Calculated properties

Task: estimate the PBEsol result for Sn-segregated Cu(111)/W(110) coincidence interface (one solute per 1.11 nm² of interface, lattice-matched at 10:8 surface cells with a 5.3° twist, mismatch strain of -0.3% and -2.3% taken up by W) (remark: the same calculation in r2SCAN missed its lab check; an idealized interface, with no sites tried inside the W; the conductor would break within itself first).
Answer: Rice-Wang change in work of separation per solute atom, solute on the W fracture surface (negative if embrittling) -1.31 eV

Q: What does harmonic transition-state theory on r²SCAN+rVV10//rev-vdW-DF2 give for the adsorbate reaction NH* + O* ⟶ OH* + N* on the (111) surface of platinum (remark: the same calculation in rev-vdW-DF2 missed its lab check on barriers)?
A: The log10 of the forward rate coefficient in s⁻¹ per surface site at 200 °C, for unit coverages of the reactants is -4.0, the log10 of the forward rate coefficient in s⁻¹ per surface site at 300 °C, for unit coverages of the reactants is -1.0, the log10 of the forward rate coefficient in s⁻¹ per surface site at 400 °C, for unit coverages of the reactants is 1.2 and the log10 of the reverse rate constant in s⁻¹ at 300 °C, per site at unit coverages is 2.2.

Task: estimate the HSE06 result for interstitial Mo in BN [F-43m] (in the lowest form on its migration path) (remark: a rival form or path lies close; not checked against measurements).
Answer: lowest of the three principal elastic dipole components, charge +2, Fermi level pinned to the VBM (positive = lattice dilation) 25.6 eV, P2 (principal elastic dipole components ordered P1 ≤ P2 ≤ P3, positive = expansive), q = +2, EF = E_VBM 41.4 eV and largest elastic dipole eigenvalue at charge +2, Fermi energy at the valence-band maximum (positive if the lattice expands) 114.4 eV

Task: estimate the HSE06 result for a near-interface H_i at the GaN(0001)/Al2SiO5 interface (1.8 Å into amorphous Al2SiO5 from interface 1, Ga face (0001) of GaN against Al2SiO5, bonded to 1 O at charge +1 and to 1 Si at charge -1) (remark: one site in one model).
Answer: net spin magnetic moment in charge state -1 0.00 Bohr magnetons, minimum bond length at the H atom (H–Si bond), charge state -1 1.444 Å and partial charge of the hydrogen atom from intrinsic atomic orbitals, charge state -1 -0.13 e

Q: What does RPBE on r²SCAN geometries give for the recoil ejection of H2O from the surface of rearranged amorphous SiO2 with OH, then modified by adding 4.1 HF per nm² (H2O kicked as a whole along the outward surface normal, no covalent bonds to the surface, H outermost, 1.45 nm² cell, 0 K) (remark: not checked against measurements; a learned potential made the glass)?
A: The rigid separation energy of neutral H2O from the surface (no atoms relaxed) is 0.55 eV.

Task: estimate the r²SCAN on HSE06 geometries result for a Cd-for-Ga substitution (CdGa) in monoclinic Ga2O3 (charge +1, spin 1, on the Ga site with 6 O at a mean 2.00 Å, about Cs symmetry, nucleus: Ga with 6 O at 1.93 to 2.04 Å, 2.01 Å from the atom with the most spin, mean of 2 alike).
Answer: nuclear quadrupole coupling constant (NQCC) of gallium-69 7.92 MHz and spin density integrated over the atom's Voronoi cell -0.004 electrons

Task: estimate the binary-encounter-Bethe (BEB) theory on G0W0 levels//ωB97X-D3(BJ) result for gaseous Hf(SiCl3)(NMe2)3 (name: tris(dimethylamido)(trichlorosilyl)hafnium) (remark: not checked against measurements).
Answer: total ionisation cross section σ_ion for 10 eV electrons 0.778 Å², total ionisation cross section σ_ion for 12 eV electrons 2.61 Å², total ionisation cross section σ_ion for 15 eV electrons 7.65 Å², total ionisation cross section σ_ion for 20 eV electrons 17.8 Å², total ionisation cross section σ_ion for 30 eV electrons 31.8 Å² and total ionisation cross section σ_ion for 50 eV electrons 42.5 Å²

Q: What does rev-vdW-DF2 give for the band of the rock of CH3 bonded to Mo and Si (the 3rd highest in wavenumber of 3 such; one mode per cell) at the reacting site before the step Cl* + SiMe3* → SiMe3Cl (earlier: SiMe3Cl dissociates at its bond to Cl) on bare (110)-oriented Mo (1.1 nm² supercell) (remark: such values missed their lab check in r2SCAN+rVV10)?
A: The ω_harm is 696 1/cm.

Task: estimate the r²SCAN result for an O atom (bonded to 1 In, 1 Ga and 2 Zn; 2.80 Å from the defect) at interstitial H (charge +1; as a hydroxyl; nearest metals Ga at 2.4 Å, Zn at 2.4 Å, Zn at 2.6 Å, In at 2.6 Å and In at 2.7 Å) in amorphous oxide with a metal composition of In:Ga:Zn = 3:2:1 (remark: such values missed their lab check; a learned potential made the glass).
Answer: C_Q(¹⁷O) -2.08 MHz and quadrupole asymmetry parameter η 0.28

Task: estimate the binary-encounter-Bethe (BEB) theory on G0W0 levels//ωB97X-D3(BJ) result for gaseous NiBr2 (name: nickel dibromide) (remark: not checked against measurements).
Answer: ⟨σ_ion v⟩ for Maxwellian electrons at kT_e = 2 eV 3e-16 m³/s, ⟨σ_ion v⟩ for Maxwellian electrons at kT_e = 3 eV 2.6e-15 m³/s, ⟨σ_ion v⟩ for Maxwellian electrons at kT_e = 5 eV 1.7e-14 m³/s and ⟨σ_ion v⟩ for Maxwellian electrons at kT_e = 10 eV 8.4e-14 m³/s

Q: What does r²SCAN + transition-state theory with r²SCAN vibrations give for Al3Hf [I4/mmm] (stoichiometric crystal, D022 structure) (remark: this method missed its lab check on diffusion in compounds; a lower path may exist)?
A: The local Arrhenius slope −kB ∂ln D/∂(1/T) at 300 °C for net-transport, non-tracer D of whole formula units within the basal plane is 3.33 eV, the common logarithm of the basal-plane net-transport diffusivity (not the tracer value) of whole formula units in cm²/s at 100 °C is -47.4, the common logarithm of the basal-plane net-transport diffusivity (not the tracer value) of whole formula units in cm²/s at 300 °C is -31.7, the common logarithm of the basal-plane net-transport diffusivity (not the tracer value) of whole formula units in cm²/s at 400 °C is -27.3, the D0 for net transport of whole formula units (not tracer), ⟂ c is 0.004 cm²/s and the ΔV* of the net-transport diffusivity of whole formula units (not tracer), in the basal plane is 0.39 atomic volumes.

Q: What does r²SCAN give for Bi diffusion via vacancies in HfB2 [P6/mmm, No. 191] (substitutional on the Hf site, paired with a Hf vacancy, chemical potentials limited by the elemental phases or spontaneous vacancy formation, competing compounds neglected) (remark: this method missed its lab check; may not be converged with the cell's size; an upper bound; diffusion in real samples may be far faster)?
A: The diffusion activation energy at the equilibrium vacancy concentration under Hf-rich conditions is 9.94 eV and the diffusion activation energy at the equilibrium vacancy concentration under B-rich conditions is 6.73 eV.

Task: estimate the DD-r²SCAN result for the La-vacancy pair (LaCa–VF) in fluorite CaF2 (most stable geometry for each charge state) (remark: the supercell may bias an open shell's anisotropy; not checked against measurements).
Answer: minimum dE_f/dε over defect orientations for biaxial tensile strain in the (001) plane, q = -1, EF at the VBM -165 meV/%, max. slope of formation energy vs. (001) biaxial tensile strain across orientational variants of the defect, q = -1, EF = VBM -150 meV/%, strain sensitivity of the defect formation energy under [110] uniaxial tensile stress, signed minimum over orientations (q = -1, Fermi level at VBM) -45 meV/% and strain coefficient of the formation energy (tension positive) for uniaxial loading along [110] with free lateral relaxation, most positive over orientations, charge -1, Fermi level at EV -41 meV/%

Q: What does BEEF-vdW on rev-vdW-DF2 geometries give for an ordered monolayer of the amine C8H19N (R-NH2 → RNH2*, R = octyl) on bare Ir(111) (3.93 molecules per nm², 1 per cell) (remark: not checked against measurements; a thicker slab probably binds a little more strongly)?
A: The reaction energy per molecule relative to the uncoated surface and gas-phase molecules (negative = favorable) is -1.19 eV.

Task: estimate the binary-encounter-Bethe (BEB) theory on Hartree-Fock orbitals with an ωB97M-V threshold result for gaseous AlH(OEt) (name: ethoxohydridoaluminium) (remark: this method missed its lab check).
Answer: maximum total electron-impact ionization cross section 10.3 Å²

Task: estimate the HSE06 result for the Al-N pair (AlZr–NO) in m-ZrO2 (charge -1, spin 1/2, on the O site with 3 Zr at a mean 2.09 Å, about C1 symmetry, nucleus: N with 1 Al at 2.00 Å and 2 Zr at 2.20 to 2.22 Å, part of the defect and with the most spin) (remark: this charge is never the stable one).
Answer: isotropic ¹⁴N hfcc 19.8 MHz, ¹⁴N anisotropic hyperfine constant b (A∥ = a + 2b) 37.3 MHz, ¹⁴N quadrupole coupling constant e²qQ/h 6.10 MHz, η 0.25, spin density integrated over the atom's Voronoi cell 0.884 electrons and s-orbital spin population in the atom's PAW sphere 0.018 electrons

Task: estimate the TASK on r²SCAN geometries result for crystalline BP (F-43m) containing 3.12 Mg_B impurities per hundred B sites (1.3×10²¹ cm⁻³) (regularly spaced neutral dopants, constrained to the pristine r2SCAN cell, no SO coupling) (remark: not checked against measurements; one dopant per cell can't show mixed charge states).
Answer: number of free holes per dopant atom 1

Task: estimate the r²SCAN+rVV10 result for fluorinated anatase TiO2(001) with 4.7 terminal F per nm², after replacement of 4.7 O per nm² by 2 F each (surface unit cell of 1.28 nm²) (remark: a rebuilt layer, which a real surface needn't reach; from a provisional projection).
Answer: average F–Ti ICOHP of added F bonded to 2 Ti -3.37 eV and ICOBI_avg (F–Ti) for added F with 2 F–Ti bonds 0.39

Task: estimate the r²SCAN result for an O atom (bonded to 2 In and 2 Zn; 3.03 Å from the defect) at an O vacancy holding one H (charge +1; as H on metal; the missing O was bonded to 2 In and 2 Zn; nearest metals Zn at 1.5 Å, In at 2.2 Å, In at 2.3 Å, Zn at 2.3 Å and Zn at 3.4 Å) in amorphous oxide with a metal composition of In:Ga:Zn = 3:1:1 (remark: not checked against measurements; a learned potential made the glass; without the cell's charged background, about 0.2 eV higher per unit of positive charge; with the core hole its sign may differ).
Answer: ΔEB(O 1s, initial state) with respect to the pristine-film O average -0.13 eV and initial-state O 1s core-level binding energy shift relative to the same atom in the defect-free structure -0.37 eV

Q: What does a mean-field microkinetic model on rev-vdW-DF2 (worse than guessing on published processes) give for the Ni(Me-amd)2 + N2O thermal ALD process for Ni on Ni(111) (doses: 10 Pa for 2 s then 100 Pa for 10 s, with 5 s purges, Me-amd: N,N'-dimethylacetamidinate) (remark: this model missed its lab check; may miss an oxide, with no Hubbard U; the model has no sink for the precursor's carbon, so any that stays limits growth; no growth of Ni, with solid C favoured; that may be false, as this functional puts deposition too far uphill)?
A: The net growth per cycle (GPC) of Ni at 100 °C is 0.00 atoms/nm².

Q: What does PBEsol on HSE06 geometries give for an O vacancy (charge 0; 2.0 Å into the amorphous InGaZn4O7 from the interface; nearest its centre are Zn at 1.6 Å, Ga at 2.0 Å and Zn at 2.0 Å) in a stack of a-HfO2 on a-InGaZn4O7 (remark: atoms' shifts narrowly missed their lab check; one small model of the interface; includes a wider rearrangement of the stack; atoms move off their sites)?
A: The defect-induced initial-state Zn 2p core-level shift for one atom 3.2 Å from the defect center is 0.02 eV, the defect-induced initial-state In 3d core-level shift for one atom 3.3 Å from the defect center is 0.34 eV, the defect-induced ΔEB(O 1s) (initial state, one atom 3.3 Å from the defect center, lower of 2 distinct values there) is -0.13 eV, the initial-state O 1s core-electron binding energy shift (ΔCEBE) induced by the defect on one atom lying 3.3 Å from its centre, the higher in value of 2 classes at that radius is 0.19 eV, the initial-state contribution to the defect-induced O 1s binding-energy shift ΔEB, averaged over 2 atoms at a distance of 3.4 Å from the defect center is 0.07 eV and the defect-induced initial-state O 1s core-level shift for one atom 3.5 Å from the defect center is 0.91 eV.

Task: estimate the r²SCAN with a full core hole result for a hydroxyl's O at interstitial H (charge +1) in amorphous oxide with a metal composition of In:Ga:Zn = 1:1:2 (remark: such values missed their lab check; a learned potential made the glass; some sites include a lasting rearrangement of the glass).
Answer: O K-edge XANES onset at 0.25 Mb (mean of the 3 sites with 1 In and 1 Ga nearest neighbours, broadened by 1 eV, energy scale aligned to the measured ZnO peak) 533.19 eV, site-averaged O K-edge XANES onset energy (3 sites with 1 In, 1 Ga, and 1 Zn nearest neighbors, 0.25 Mb cross-section criterion, 1 eV broadening, energy scale aligned with the measured ZnO peak) 534.01 eV, O K-edge XANES onset at 0.25 Mb (mean of the 9 sites with 1 In and 2 Zn nearest neighbours, broadened by 1 eV, energy scale aligned to the measured ZnO peak) 533.54 eV, O K-edge onset for O bonded to 3 Zn (σ = 0.25 Mb, 1 eV broadening, calibrated to expt. ZnO peak, avg. of 3 sites) 533.43 eV, normalized first moment of the O K-edge absorption spectrum over 528–548 eV (1 eV broadening, calibrated to the measured ZnO peak, 34-site average) 539.37 eV and lowest O K-edge XAS centroid among 34 sites (528–548 eV window, 1 eV broadening, aligned to the experimental peak of ZnO) 539.04 eV

Q: What does r²SCAN+rVV10 give for the reaction O-H* + AlCl3 → O-AlCl2* + HCl (first ligand exchange) on hydroxylated bixbyite In2O3(111) with 3.4 bridging OH/nm² (surface cell area 1.78 nm²) (remark: the saddle may be that of another motion)?
A: The change in activation energy on including ZPE, with the adsorbed state as the initial state is -0.08 eV and the ΔZPE of the transition state relative to the separated reactants is -0.04 eV.

Task: estimate the HISS result for (O2)_i in a-InZnO (In:Zn = 1:1) (at a site beside a void where it rests at charge 0 as a triplet O2 molecule, with O bonded to no metal, and O bonded to In at 2.41 Å, In at 2.62 Å) (remark: a learned potential made the glass; not checked against measurements, and a related check on crystals missed; one site in one model).
Answer: (0/2-) defect level below the bottom of the conduction band 0.84 eV, (0/-) defect level below the bottom of the conduction band 1.36 eV and (-/2-) defect level below the bottom of the conduction band 0.32 eV

Task: estimate the HSE06 ΔSCF on r²SCAN+rVV10 geometries result for an O atom (in C3H8AlO2; bonded to H and Al; accepting an H bond from O) of the adsorbed product of the step O-AlMe(OiPr)* + H2O → O-Al(OH)(OiPr)* + CH4 (earlier: AlMe2(OiPr) monomer binds at O-H and loses Me as CH4) on (0001) face of hexagonal-phase La2O3 after hydroxylation, with OH at an areal density of 10.0 nm⁻² (surface concentration Γ = 0.83 nm⁻²) (remark: its lab check passed, but had no case like this; one of several forms of this termination; the surface is metastable, as it has a lower form; the product may have lower forms; a little less sure, as it converged slowly).
Answer: O 1s core ionization energy (relative to the vacuum level of the surface with no adsorbate, calibrated using one experimental peak) 535.74 eV

Task: estimate the r²SCAN result for the Sn-F pair (Sn(Ge)–F(i)) in Ge (+1 charge state, lattice parameters fixed at experimental values).
Answer: Ge Bader charge (one atom, 2.6 Å from the defect center) -0.09 e, Ge Bader charge (one atom, 2.8 Å from the defect center) 0.42 e, Ge Bader charge (one atom, 2.9 Å from the defect center) -0.12 e, Ge Bader charge (one atom, 3.0 Å from the defect center) -0.12 e, q_Bader(Ge) averaged over 2 atoms 3.8 Å from the defect center 0.02 e and q_Bader(Ge) averaged over 2 atoms 3.9 Å from the defect center 0.00 e

Task: estimate the r²SCAN+rVV10 result for the interface of SiO2 on Si0.5Ge0.5(001) (strained to match Si) with a nearby Si dangling bond whose three back bonds go to Ge, O and Si (0.7 Å into the Si0.5Ge0.5 from interface 2, total charge 0, reaction: Si-H + H′2 → Si-H′ + HH′) (remark: one path at one site in one model; the same calculation in HSE06 missed its lab check).
Answer: saddle-point energy measured from the neutral passivated site and a gas-phase H2 molecule at infinite separation 2.14 eV

Q: What does r²SCAN give for a N-for-O substitution (NO) in orthorhombic SrBi2Ta2O9 [Cmc2_1, No. 36] (8b site, CN = 1 (Ta), d_avg = 1.89 Å)?
A: The Q_Bader(N), q = +5 is 0.39 e, the Q_Bader(N), q = +3 is -0.20 e and the Q_Bader(N), q = -1 is -1.51 e.

Q: What does TASK give for P on Si's site near the interface of HfO2/SiO2 on Si(001) (depth 2.1 Å in the Si, upper (001) face against SiO2, interface 1) (remark: one site in one model; includes a wider rearrangement of the stack; the same calculation in HSE06 missed its lab check)?
A: The (+1/0) charge transition level above the Si VBM is 0.43 eV.

Q: What does BEEF-vdW on rev-vdW-DF2 geometries give for an ordered monolayer of the sulfonic acid C8H18O3S (R-SO3H → RSO3* + ½ H2, R = octyl) on Rh(111) (clean surface) (areal density 4.02 nm⁻², 1-molecule supercell) (remark: this kind of calculation missed its lab check; such changes were mostly too negative)?
A: The Φ_coated − Φ_uncoated is -2.40 eV.

Task: estimate the LDA result for a parallel bilayer of CdI2-type ZnCl2 on PtS2 in AbC BcA stacking (sites lettered from the bottom, anions in capitals, strained to a common lattice) (remark: not checked against measurements).
Answer: VBM relative to the vacuum level above -6.319 eV and E_CBM w.r.t. the vacuum above the top surface -4.570 eV

Task: estimate the HSE06 (relaxed in HSE06) result for O interstitial in 1:3:2 (In:Ga:Zn) amorphous In-Ga-Zn oxide (where the defect of charge 0 is a peroxide species, first O coordinated to Ga at 1.92 Å and Zn at 2.12 Å, second to Ga at 1.89 Å and Zn at 2.00 Å, EF at the bottom of the conduction band, with respect to 1/2 O2) (remark: a learned potential made the glass; not checked against measurements, and a related check on crystals missed; one site in one model; includes a lasting rearrangement of the glass).
Answer: formation energy of the defect in the -2 charge state -1.36 eV